With PBEsol, we obtain for a delafossite AgAlO2(10-10) slab [R-3m] (5.0 Å thick) a specific surface energy of 1.65 J/m².

With r2SCAN, we obtain for LuO2 [C2/m] a volume of 12.1 A^3/atom.

Calculations on a LaPt2SiZn(100) slab [P4/nmm] (6.3 Å thick) with vdW-DF2 yield a workfunction of 4.07 eV.

With HISS, we obtain for a CoHfSi(001) slab [Pnma] (10.5 Å thick) a density of electronic states g(E) within roughly 0.2 eV on either side of the Fermi level of 0.509 states/eV per atom.